Computed values

[r2SCAN and PBEsol+U] Cu4MnSi2S7 (C2): frequency of the most intense IR-active phonon = 525 cm^-1, integrated molar absorption coefficient of the strongest IR band = 1053 km/mol, total infrared intensity = 4225 km/mol, maximum polar LO phonon wavenumber = 551 cm^-1
[r2SCAN+U and HSE06] CaV4O8 (Cm): frequency of the most intense IR-active phonon = 456 cm^-1, integrated molar absorption coefficient of the strongest IR band = 2318 km/mol, total infrared intensity = 15733 km/mol, maximum polar LO phonon wavenumber = 792 cm^-1
[r2SCAN] Ti(IO3)4 (P-1): frequency of the most intense IR-active phonon = 617 cm^-1, integrated molar absorption coefficient of the strongest IR band = 4321 km/mol, total infrared intensity = 21666 km/mol, maximum polar LO phonon wavenumber = 877 cm^-1
[r2SCAN+rVV10 and r2SCAN] MoSeS (P-3m1): frequency of the most intense IR-active phonon = 352 cm^-1, integrated molar absorption coefficient of the strongest IR band = 41.7 km/mol, total infrared intensity = 62.6 km/mol, maximum polar LO phonon wavenumber = 441 cm^-1